Simulation summary

RuCo4Ni (space group Amm2), (010) surface, 6.3 Å film by DFT-PBEsol -> mean nearest-neighbour (NN) spacing 2.393 Å, film thickness t from the outermost nuclear positions 5.062 Å, shortest interatomic distance d_min 2.340 Å
Ca3Pt3Ni2PdGe6 (space group F222) by DFT-PBEsol -> E_f -0.70 eV/atom
HgGaTeI, neutral gallium-on-tellurium antisite in a sheet, supercell of 36 atoms by r²SCAN+D4 -> net magnetic moment of the simulation cell (spin only) 1 Bohr magnetons, largest single-site spin moment (m_max) 0.128 Bohr magnetons
AuInTe2 (space group I-42m), (001) surface, 6.9 Å film by DFT-r2SCAN -> valence band maximum below the vacuum level 5.92 eV
Rb2SrSn2Se4 (space group C2/m), (010) surface, 4.2 Å thick by r²SCAN+D3(BJ)-ATM -> valence band maximum below the vacuum level 4.60 eV
CaMnFeSi2 (space group I-4m2), Ge substituting for Si, 25% Ge by DFT-HSE06 -> average DOS within approximately ±0.4 eV of the Fermi level 0.350 states/eV per atom, spin polarisation of the electronic states near the Fermi level -14.40 %, net magnetic moment of the simulation cell (spin only) 13.89 Bohr magnetons, largest single-site spin moment (m_max) 4.028 Bohr magnetons
La2YPt4Ga3 (space group C222) by HSEsol -> average DOS within approximately ±0.4 eV of the Fermi level 0.482 states/eV per atom
ordered NbW0.25Mo0.75 (space group P4/mmm), tantalum-on-molybdenum substitution (site 1 of 2), site fraction 1/12 by r²SCAN+rVV10 -> average DOS within approximately ±0.4 eV of the Fermi level 0.727 states/eV per atom
Hf3Ge2 (space group P4/mbm), manganese-on-hafnium substitution (6-fold site), site fraction 1/18 by DFT-r2SCAN -> average DOS within approximately ±0.4 eV of the Fermi level 0.573 states/eV per atom, spin polarisation of the electronic states near the Fermi level 0.05 %, net magnetic moment of the simulation cell (spin only) 2.562 Bohr magnetons, largest single-site spin moment (m_max) 3.837 Bohr magnetons
Mg2ZnNiO4 (space group Cmmm) by DFT-HSE06 (remark: not the ground state) -> magnetic moment per atom 0.25 Bohr magnetons per atom
InAlBSb3 (space group Cm), (010) surface, 6.2 Å thick by DFT-r2SCAN -> E_vac − E_CBM 4.65 eV
InGaAsSb (space group Pmm2), neutral arsenic self-interstitial, supercell of 24 atoms by DFT-r2SCAN -> maximum displacement of a host atom from its unrelaxed position 1.416 Å
USiS (space group P4/nmm), (100) surface, 9.3 Å film by DFT (LDA) -> work function Φ 3.85 eV
K3NaAu2Bi2 (space group Pm) by PET-OMat-S (machine-learned potential) -> E_f -0.41 eV/atom
CrFeSi (space group F-43m), (110) surface, 5.6 Å film by DFT-r2SCAN (remark: doubtful) -> largest single-site spin moment (m_max) 3.026 Bohr magnetons
ZnGa2PoTe3 (space group Cm) by DFT-HSE06 (remark: doubtful: it includes the strain energy of another functional's geometry) -> mixing enthalpy with respect to Fmm2 ZnGa2Po4 and Fmm2 ZnGa2Te4 0.213 meV/atom